Computed values

| crystal | symmetry | system | method | remark | result | lab value |
|---|---|---|---|---|---|---|
| ReFeP | - | film with its surfaces parallel to the (010) planes, roughly 8 Å in thickness, outermost Fe sites occupied by Cr | r2SCAN | - | magnetization M 0.58 μ_B/atom | - |
| SbS$_{2}$ | - | Se-on-S substitution (next to 1 Sb) in a sheet, on 1 of 20 sublattice sites | HSE03 | doubtful: the cells may differ in a second way, such as a distortion that only some of them made, so their differences needn't come from the stated change | ionisation energy 5.24 eV | - |
| Sr2BiF2 | I4/mmm | (101) surface, 11.6 Å film | SOGGA | doubtful: it includes the strain energy of another functional's geometry | surface energy 0.61 J/m^2 | - |
| ordered W$_{0.5}$Mo$_{0.5}$SeTe | No. 12 | 2D form, 2L | GLLB-SC | - | calculated direct band gap 1.704 eV | - |
| In7GaSe6S2 | Pm | P substituting for S (site 2 of 2), 1 in 4 | HSE06+D3(BJ) | - | calculated widest gap in the density of states around E$_{F}$ 0.942 eV; calculated energy separation between the highest filled and lowest empty states 0.000 eV | - |
| IrPd3 | I4/mmm | - | r2SCAN+SOC | - | N(E) within ~0.2 eV of E$_{F}$ 1.327 states/eV per atom; Fermi velocity averaged over the Fermi surface 2.450 10⁵ m/s | - |
| SrCaZnAs$_{2}$ | No. 36 | Sb-on-As substitution (6-fold site), on 1 of 12 sublattice sites | r2SCAN+SOC | - | substitution energy E$_{sub}$ 0.55 eV | - |
| Sc$_{8}$Hf$_{2}$Zr | No. 2 | Nb-on-Sc substitution (next to 2 Hf, 9 Sc and 1 Zr), on 1 of 24 sublattice sites | PBEsol | - | N(E) within ~0.4 eV of E$_{F}$ 1.475 states/eV per atom | - |
| W4AlSe8 | F-43m | (001) surface, 5.1 Å film | r2SCAN | - | electron work function 4.44 eV | - |
| Cu$_{2}$HfSSe$_{2}$ | No. 12 | (001) surface plane, 19.9 Å slab | PBEsol | - | EA 4.05 eV | - |
| Rh2ZnIn5 | P42/m | neutral In vacancy (2-fold site), 32-atom cell | r2SCAN | - | average nearest-neighbor outward relaxation at the defect site 0.102 angstrom; maximum displacement of a host atom from its unrelaxed position 0.264 angstrom | - |
| Y$_{3}$CuAl$_{5}$ | No. 189 | - | PBEsol | without LO-TO splitting | ω$_{max}$(Γ) 304 cm-1 | - |
| Rb2Cd2SSe2 | C2/m | (110) surface, 4.1 Å film | AM05 | - | EA 1.77 eV | - |
| 4Hc-TaSe2 | P63mc | Hf substituting for Ta (site 1 of 2), 1 in 16 | rVV10 | - | N(E) within ~0.4 eV of E$_{F}$ 0.668 states/eV per atom | - |
| Ca$_{2}$RuIrSn$_{4}$ | No. 6 | - | WC | - | N(E) within ~0.4 eV of E$_{F}$ 0.483 states/eV per atom | - |
| Ge$_{7}$S$_{3}$SeTe$_{3}$ | No. 1 | neutral native S interstitial, 70-atom simulation cell, with respect to the elemental phases | LDA | doubtful: it includes the strain energy of another functional's geometry | E$_{f}$ 0.52 eV | - |
| CSiO$_{4}$ | No. 4 | neutral vacancy on the O sublattice (site 2 of 4), 24-site supercell | r2SCAN | - | calculated widest gap in the density of states around E$_{F}$ 6.182 eV; calculated energy separation between the highest filled and lowest empty states 6.182 eV | - |
| Ti$_{2}$NbC$_{2}$N | No. 107 | (110) surface plane, 13.0 Å slab | PBEsol | - | surface energy 1.62 J/m^2 | - |
| Sc$_{4}$HfN$_{4}$ | No. 166 | neutral vacancy on the Hf sublattice, 36-atom simulation cell, with respect to the elemental phases | HSE06 | doubtful: it includes the strain energy of another functional's geometry | E$_{f}$ 3.74 eV | - |
| LaIr2Ga2 | P4/nmm | (100) surface, 4.3 Å film | PBEsol | - | surface energy 1.37 J/m^2 | - |
| AgTlS2 | C2/m | - | PBEsol+D3(BJ) | - | calculated bandgap 0.00 eV | AgTlS2 (phase not stated): band gap = 1.1 eV |
| NiAu$_{3}$ | No. 12 | Mn-on-Ni substitution, on 1 of 8 sublattice sites | PBEsol | - | a-axis lattice constant 5.607 angstrom; unit-cell edge length b 5.604 angstrom; lattice parameter c 8.380 angstrom; doped-site bond distance d$_{avg}$, averaged over the 12 nearest neighbours 2.817 angstrom; relative change in volume per atom 0.733 % | - |
| LaIr$_{2}$Al$_{3}$ | No. 63 | (110) surface plane, 18.5 Å slab | N12 | doubtful: it includes the strain energy of another functional's geometry | surface energy 1.90 J/m^2 | - |
| NiAs-type aluminium phosphide | - | (10$\bar{1}$0) surface plane, 15.5 Å slab | r2SCAN | - | electron work function 5.97 eV | - |
| Mg3Y3PtSi2 | P-62m | neutral Pt-on-Mg antisite, 27-atom cell | r2SCAN | - | N(E) within ~0.4 eV of E$_{F}$ 0.400 states/eV per atom | - |
| HfZrS2Se2 | P21/m | - | r2SCAN+D3(BJ)-ATM | - | heat of formation -1.72 eV per atom | - |
| GeTiTe$_{3}$ | No. 148 | 2D form, 1L | r2SCAN+D3(BJ) | doubtful | spin polarization ratio near the Fermi energy 92.80 % | - |
| RuCo$_{2}$PtAl$_{4}$ | No. 166 | neutral vacancy on the Co sublattice, 32-atom simulation cell, with respect to the elemental phases | mBEEF | doubtful: it includes the strain energy of another functional's geometry | E$_{f}$ 1.30 eV | - |
| Ti4AuGaC2 | P-6m2 | - | vdW-DF2 | doubtful: it includes the strain energy of another functional's geometry | heat of formation -0.66 eV per atom | - |
| RhCuSe4 | P2/m | (100) surface, 14.4 Å film | HSE06 | - | electron work function 6.22 eV | - |
| Cu2Au7 | P-31m | - | revTPSS | doubtful: it includes the strain energy of another functional's geometry | heat of formation 0.01 eV per atom | - |
| ScRh$_{2}$Si$_{2}$ | No. 139 | Ni-on-Rh substitution, on 1 of 10 sublattice sites | TM | doubtful: it includes the strain energy of another functional's geometry | substitution energy E$_{sub}$ 0.75 eV | - |